oxygen vacancy point defect in non-crystalline InGaZnO₄, sample #7, 168 atoms by HSE06 (relaxed in HSE06) (remark: a learned potential made the glass; not checked against measurements; corrected for the glass's own relaxation) → long-range diffusion barrier relative to the most stable site, q = +2 1.50 eV